Computed values

Task: estimate the PBE+D3(BJ) result for a neutral N vacancy defect (site 1 of 3) in Ga5AlN6 [No. 157] (36-atom supercell, elemental reference states) (remark: doubtful: it includes the strain energy of another functional's geometry).
Answer: formation energy E_f 4.08 eV